Simulation summary

| Crystal | Space group | Case | Functional | Calculated band-gap energy [eV] |
|---|---|---|---|---|
| Si<sub>2</sub>CGe | #42 | (100) slab, 12.2 Å slab | DFT-HSE06 | 1.3 |
| Sr<sub>6</sub>RhSb<sub>2</sub> | - | thin (10-10)-oriented layer, approximately 8 Å thick, indexed in the ordered unit cell, with Ca on the outermost Sr sites | PBEsol+D3(BJ)-ATM | 0.0 |
| SrSiSO2 | P4/mmm | - | WC | 0.0 |
| Na<sub>2</sub>Sc<sub>2</sub>Ti<sub>3</sub>SnO<sub>12</sub> | #146 | - | DFT-HSE06 | 4.5 |
| Ba2BiSbO6 | C2/m | (010) surface, 6.0 Å film | DFT-PBEsol | 2.3 |
| La<sub>2</sub>Ir<sub>3</sub>Ni | #166 | - | DFT-r2SCAN | 0.0 |
| Cd2Sn2PAs3 | C2 | - | DFT-HSE06 | 0.5 |
| IrIn<sub>2</sub> | #225 | (110) slab, 4.5 Å slab | DFT-HSE06 | 0.0 |